Calculated properties

At the r2SCAN level, monoclinic RhCo$_2$ (No. 12) shows a density of 10.13 g/cm³, an energy above competing phases of 10 meV/atom, a cohesive energy of 4.98 eV/atom and a states at Fermi level of 0.78 per eV per atom.

According to r2SCAN, trigonal NbTi$_2$BC$_2$O (No. 164) has a volume of 10.4 Å³/atom.